Simulation summary

We ran PBE0-D3(BJ) on the gas-phase reaction Ta(NEtMe)5 → Ta(NHMe)(NEtMe)4 + C2H4 (remark: not checked against measurements) and found that its reaction enthalpy ΔHr at T = 298 K is 81.5 kJ mol⁻¹ and its molar reaction entropy Δ_rS_m at 298 K and 1 bar is 185 J/(mol K). When the reaction Ru(tmm)(CO)3 → C7H5O3Ru* + H* (by C-H scission; Ru(tmm)(CO)3 = tricarbonyl(trimethylenemethane)ruthenium) at a full inhibitor layer of ethanol (bound by EtOH → C2H5O* + ½ H2; 5.9 per nm²), less one molecule per cell, on clean Mo(110) (slab cell with a surface area of 1.54 nm²) is calculated with rev-vdW-DF2//r²SCAN+rVV10 (remark: not checked against measurements; a lower path may exist; the inhibitors move aside, over an unknown barrier; the reference layer relaxed to a lower form; the top may be a constrained point on the way into the layer), the TS energy relative to separated reactants is 0.62 eV and the transition-state energy difference between the inhibited and uninhibited surfaces (inhibited − uninhibited, each at its best site) is 5.23 eV.